First-principles data

According to DFT (r2SCAN), Zr8ON2 (C2/m, No. 12) has a modulus of rigidity (G) of 74 GPa and an elastic modulus of 190 GPa.
According to r2SCAN+U, Gd2TiO5 (Pnma, No. 62) has a modulus of rigidity (G) of 67 GPa and an elastic modulus of 173 GPa.
According to r2SCAN+rVV10, CuInSnSe4 (I-4, No. 82) has a modulus of rigidity (G) of 19 GPa and an elastic modulus of 49 GPa.
At the DFT (r2SCAN) level, KMnTe2 (I-4m2, No. 119) shows a modulus of rigidity (G) of 9 GPa and an elastic modulus of 23 GPa.
According to DFT-PBEsol, ZrTa2C3 (P-3m1) has a modulus of rigidity (G) of 216 GPa and an elastic modulus of 525 GPa.
According to DFT (r2SCAN), ScAgAl2 (Pnma, No. 62) has a modulus of rigidity (G) of 60 GPa and an elastic modulus of 148 GPa.
According to DFT (r2SCAN), Zr2NiCu (P2_1/m, No. 11) has a modulus of rigidity (G) of 47 GPa and an elastic modulus of 127 GPa.
At the DFT (r2SCAN) level, Pd4Ge (P-42_1c, No. 114) shows a modulus of rigidity (G) of 29 GPa and an elastic modulus of 83 GPa.
At the DFT (r2SCAN) level, Sc5Se6 (C2/m, No. 12) shows a modulus of rigidity (G) of 49 GPa and an elastic modulus of 119 GPa.
At the DFT (r2SCAN) level, Hf3Zr2Si4 (P4_12_12, No. 92) shows a modulus of rigidity (G) of 96 GPa and an elastic modulus of 237 GPa.
At the DFT (r2SCAN) level, Ba3AlAs3 (Cmce, No. 64) shows a modulus of rigidity (G) of 20 GPa and an elastic modulus of 50 GPa.
According to r2SCAN+rVV10, HgAsO3 (P-31m, No. 162) has a modulus of rigidity (G) of 28 GPa and an elastic modulus of 77 GPa.
At the r2SCAN+rVV10 level, Mg7Au2In (I4/mmm, No. 139) shows a modulus of rigidity (G) of 29 GPa and an elastic modulus of 74 GPa.
At the DFT (r2SCAN) level, PdAl2 (Fm-3m, No. 225) shows a modulus of rigidity (G) of 39 GPa and an elastic modulus of 105 GPa.
At the r2SCAN+U+rVV10 level, CaNiF6 (R-3, No. 148) shows a modulus of rigidity (G) of 20 GPa and an elastic modulus of 51 GPa.
According to r2SCAN+rVV10, Cu2MgSiS4 (I-42m, No. 121) has a modulus of rigidity (G) of 32 GPa and an elastic modulus of 84 GPa.
According to DFT (r2SCAN), Y3GaO6 (Cmc2_1, No. 36) has a modulus of rigidity (G) of 68 GPa and an elastic modulus of 178 GPa.
According to DFT (r2SCAN), BaCN2 (R-3c) has a modulus of rigidity (G) of 9 GPa and an elastic modulus of 25 GPa.
At the DFT (r2SCAN) level, ZrTi3C4 (Cmmm) shows a modulus of rigidity (G) of 183 GPa and an elastic modulus of 442 GPa.
At the r2SCAN+rVV10 level, Mg2CdTe3 (I-4m2, No. 119) shows a modulus of rigidity (G) of 13 GPa and an elastic modulus of 36 GPa.
At the DFT (r2SCAN) level, Sc11Ru4 (Fm-3m, No. 225) shows a modulus of rigidity (G) of 24 GPa and an elastic modulus of 66 GPa.
According to DFT (r2SCAN), Rb2GeS3 (C2/m, No. 12) has a modulus of rigidity (G) of 5 GPa and an elastic modulus of 15 GPa.
At the DFT (r2SCAN) level, Ti3WC4 (I4/mmm, No. 139) shows a modulus of rigidity (G) of 226 GPa and an elastic modulus of 542 GPa.
At the DFT (r2SCAN) level, ScZr2Bi (I-4, No. 82) shows a modulus of rigidity (G) of 40 GPa and an elastic modulus of 102 GPa.